Simulation summary

Formula  Space group  Method  Result
HfP2S8  P-4n2, No. 118  r2SCAN+rVV10  average volume of hafnium atoms by Bader partitioning 11.9 Å³; average volume of phosphorus atoms by Bader partitioning 9.9 Å³; average volume of sulfur atoms by Bader partitioning 30.0 Å³
LaIr2Sn2  P4/nmm, No. 129  r2SCAN meta-GGA  average volume of lanthanum atoms by Bader partitioning 22.0 Å³; average volume of iridium atoms by Bader partitioning 25.0 Å³; average volume of tin atoms by Bader partitioning 18.8 Å³
Ta6MnFe5  Immm, No. 71  r2SCAN meta-GGA  average volume of tantalum atoms by Bader partitioning 14.6 Å³; average volume of manganese atoms by Bader partitioning 14.0 Å³; average volume of iron atoms by Bader partitioning 14.0 Å³
Cs2NaYAt6  Fm-3m, No. 225  r2SCAN+rVV10  average volume of cesium atoms by Bader partitioning 45.8 Å³; average volume of sodium atoms by Bader partitioning 9.6 Å³; average volume of yttrium atoms by Bader partitioning 16.3 Å³; average volume of astatine atoms by Bader partitioning 60.2 Å³
ScRhPtGa  I-4m2  r2SCAN meta-GGA  average volume of scandium atoms by Bader partitioning 9.3 Å³; average volume of rhodium atoms by Bader partitioning 18.2 Å³; average volume of platinum atoms by Bader partitioning 21.1 Å³; average volume of gallium atoms by Bader partitioning 12.8 Å³
Sc2MnSi  Amm2, No. 38  r2SCAN meta-GGA  average volume of scandium atoms by Bader partitioning 12.6 Å³; average volume of manganese atoms by Bader partitioning 23.6 Å³; average volume of silicon atoms by Bader partitioning 26.6 Å³
CaPd7Te2  I4/mmm  r2SCAN meta-GGA  average volume of calcium atoms by Bader partitioning 11.6 Å³; average volume of palladium atoms by Bader partitioning 19.3 Å³; average volume of tellurium atoms by Bader partitioning 20.4 Å³
Sc3Rh4Ga8  Fm-3m, No. 225  r2SCAN meta-GGA  average volume of scandium atoms by Bader partitioning 10.6 Å³; average volume of rhodium atoms by Bader partitioning 20.3 Å³; average volume of gallium atoms by Bader partitioning 15.3 Å³